First-principles data

formula; space group; functional; result
Bi2Cu2InO4Se2; I4/mmm; r2SCAN+rVV10; Se 4p projected DOS at the Fermi level (states/eV per Se atom) 0.57
mu-Nb6Fe7; R-3m; r²SCAN; "Nb 4d projected DOS at the Fermi level (states/eV per Nb atom) 0.90; Fe 3d projected DOS at the Fermi level (states/eV per Fe atom) 0.54"
TiPdAg; P4/nmm; r²SCAN; "Ti 3d projected DOS at the Fermi level (states/eV per Ti atom) 0.80; Pd 4d projected DOS at the Fermi level (states/eV per Pd atom) 0.22; Ag 4d projected DOS at the Fermi level (states/eV per Ag atom) 0.036"
Sc2IrAu; P4/mmm; r²SCAN; "Sc 3d projected DOS at the Fermi level (states/eV per Sc atom) 0.49; Ir 5d projected DOS at the Fermi level (states/eV per Ir atom) 0.25; Au 5d projected DOS at the Fermi level (states/eV per Au atom) 0.10"